First-principles data

1. InAs(110) [F-43m] on K2O(110) [Fm-3m]: r²SCAN+rVV10 with HSE06 band edges valence offset (film less substrate) 1.64 eV, conduction offset (film less substrate) -1.29 eV
2. two-layer Sr2CuO2Br2 slab: r²SCAN+rVV10 (remark: this method failed a lab check: normal stiffness) normal stiffness 37.1 GPa/nm